Computed values

At the r²SCAN level, Ga_Ge at the NiGe(101)/Ge(111) interface (0.9×10¹⁴ cm⁻²) (remark: the Fermi level reaches a band edge; an idealized interface; this method failed its lab check) shows a change in electron barrier height upon doping of 0.05 eV.

According to r²SCAN with HSE06 band edges, Zr2Ga on AlN(0001) (remark: this method failed its lab check) has an n-type Schottky barrier height of 2.48 eV and a p-type Schottky barrier height of 3.12 eV.

According to r²SCAN with HSE06 band edges, crystalline Zr3WN4 on amorphous HfO2 with 4.5 O/nm² between them (remark: a learned potential made the glass; doubtful) has a p-type Schottky barrier height of 3.533 eV.

According to HSE06, lanthanum substitution for titanium at the TiSi(101)/Si(001) interface (1.69×10¹⁴ cm⁻²) (remark: another sort of site lies lower; an idealized interface; the same calculation in r2SCAN failed its lab check) has a segregation energy from bulk TiSi of -1.37 eV and a change in electron barrier height upon doping of -0.13 eV.

According to r²SCAN+rVV10, Pnma Ca2Ge(100) on R-3c Ga2O3(0001) has an ideal work of separation of 2.75 J/m2, a shortest distance across the interface of 2.22 Å and an interface dipole Δ of -1.97 eV.

According to r²SCAN+rVV10 with HSE06 band edges, Cmc21 Si2N2O(110) on Fd-3m C(100) has a valence band offset E_v(film) − E_v(substrate) of -1.60 eV and a conduction band offset E_c(film) − E_c(substrate) of -0.25 eV.

According to r²SCAN, interfacial As-site S in the Al0.5Ga0.5As/GaAs(001) heterostructure (1.56×10¹⁴ cm⁻²) has an energy for As-site substitution in the GaAs interior with respect to the main interfacial site of 0.17 eV, an energy change on moving the impurity from the main interface site to the As site in the 7th atomic layer of GaAs of 0.17 eV, an energy relative to the main interface site (As site, third atomic layer of GaAs) of 0.18 eV, a site energy w.r.t. the main interface site (substituting for As, 1st GaAs atomic layer) of 0.08 eV, a substitutional impurity energy on the arsenic site in the second atomic plane of Al0.5Ga0.5As, referenced to the principal interface site of 0.00 eV and an energy for As-site substitution in the Al0.5Ga0.5As interior with respect to the main interfacial site of -0.01 eV.

At the r²SCAN level, a Bi/ZnS (110) stack shows a specific interfacial energy of 0.86 J/m2.

At the r²SCAN+rVV10 level, TaB2 (10-11) [P6/mmm] grown on In2O3 (110) [Ia-3] shows a shortest distance across the interface of 1.43 Å and an interface dipole Δ of 0.44 eV.

At the r²SCAN with HSE06 band edges level, a PdIn/Ga2AsP (001) stack (remark: this method failed a lab check: a barrier's change between two contacts on one III–V crystal; this method failed a lab check: a barrier's change between two nitrides or other such compounds on Si or Ge) shows an n-type Schottky barrier height of 1.14 eV and a p-type Schottky barrier height of 0.67 eV.

According to r²SCAN+rVV10 with HSE06 band edges, Fe (110) deposited on BaO-terminated BaTiO3 (001) (cubic perovskite type) has an n-type Schottky barrier height of 0.17 eV.

At the r²SCAN level, the crystalline Lu/ZrO2 interface (remark: a learned potential made the glass; this method failed its lab check) shows an eWF of 3.578 eV.

At the r²SCAN level, nickel substitution for molybdenum at the MoSi2(110)/Si(001) interface (0.56×10¹⁴ cm⁻²) (remark: another sort of site lies lower; an idealized interface; this method failed its lab check) shows a segregation energy from bulk MoSi2 of -1.30 eV and a change in electron barrier height upon doping of 0.04 eV.

At the r²SCAN+rVV10 level, Ag2BaS2 (0001) [P-3m1] grown on BaTiF6 (11-20) [R-3m] shows an ideal work of separation of 0.32 J/m2, a shortest distance across the interface of 2.54 Å and an interface dipole Δ of -0.10 eV.

According to r²SCAN+rVV10, Mo3Te4 (11-20) [R-3] grown on SnS2 (0001) [P-3m1] (remark: this method failed a lab check: work of separation) has an ideal work of separation of 0.14 J/m2.

According to r²SCAN, the crystalline Au3W/ZrO2 interface, interfacial oxygen 2 nm⁻² (remark: a learned potential made the glass; this method failed its lab check) has an eWF of 4.729 eV.

At the r²SCAN+rVV10 level, NiAl(110) on Ta2O5(100) (B-type pentoxide structure) shows an interlayer distance at the interface of 1.93 Å.

According to r²SCAN+rVV10 with HSE06 band edges, Pd (111) deposited on NaTaO3 (001) (orthorhombic perovskite type) has an n-type Schottky barrier height of 0.84 eV.

At the r²SCAN with HSE06 band edges level, LaPt2 on Ge(110) (remark: this method failed its lab check) shows an n-type Schottky barrier height of 0.51 eV and a p-type Schottky barrier height of 0.14 eV.

At the r²SCAN+rVV10 level, P-6m2 MoP(10-10) on Pna21 ZnSiN2(010) shows a shortest distance across the interface of 1.75 Å and an interface dipole Δ of 1.21 eV.

According to r²SCAN, ErAu on AlN(0001) has a specific interfacial energy of 0.99 J/m2.

According to r²SCAN+rVV10, BeO (10-10) [P6_3mc] grown on PbS (100) [Fm-3m] has an ideal work of separation of 0.78 J/m2, a shortest distance across the interface of 2.43 Å and an interface dipole Δ of 0.39 eV.

According to r²SCAN+rVV10, ZrGe (001) [Pnma] grown on YF3 (101) [Pnma] has a shortest distance across the interface of 2.14 Å and an interface dipole Δ of 0.49 eV.

At the r²SCAN with HSE06 band edges level, a ZrCr2/4H-SiC (000-1) stack (remark: this method failed its lab check) shows an n-type Schottky barrier height of 1.80 eV and a p-type Schottky barrier height of 1.34 eV.

At the r²SCAN+rVV10 level, V5Si3 (110) [I4/mcm] grown on Rh (111) [Fm-3m] shows an ideal work of separation of 5.77 J/m2, a shortest distance across the interface of 2.39 Å and a contact potential of -1.09 eV.

At the r²SCAN with HSE06 band edges level, ScCu2Ga on CdZnTe2(001) (remark: this method failed its lab check) shows an n-type Schottky barrier height of 0.52 eV and a p-type Schottky barrier height of 0.96 eV.

At the r²SCAN with HSE06 band edges level, Zr3Si2 on Si(111), with segregated Ga (remark: this method failed its lab check) shows an n-type Schottky barrier height of 0.78 eV and a p-type Schottky barrier height of 0.34 eV.

According to r²SCAN with hybrid band edges, the Al0.6Nb0.4O1.9/4H-SiC insulator-semiconductor interface (remark: a learned potential made the glass) has a valence band discontinuity (barrier for holes from the semiconductor into the insulator) of 3.133 eV.

At the r²SCAN+rVV10 with HSE06 band edges level, Cmc21 Si2N2O(110) on P-6m2 InSe(0001) shows a valence band offset E_v(film) − E_v(substrate) of -0.85 eV and a conduction band offset E_c(film) − E_c(substrate) of 4.69 eV.

At the r²SCAN+rVV10 with HSE06 band edges level, the Sc2Te3 (001) [Fddd]/SnF4 (001) [I4/mmm] heterointerface shows a valence band offset E_v(film) − E_v(substrate) of 5.61 eV and a conduction band offset E_c(film) − E_c(substrate) of 0.39 eV.

At the r²SCAN+rVV10 level, ScAl3 (111) [Pm-3m] grown on MoSe2 (0001) [P6_3/mmc] (remark: this method failed a lab check: work of separation) shows an ideal work of separation of 0.38 J/m2.

At the r²SCAN with HSE06 band edges level, Fe3Pt on SiGe(001) (remark: this method failed its lab check) shows an n-type Schottky barrier height of 0.65 eV and a p-type Schottky barrier height of 0.38 eV.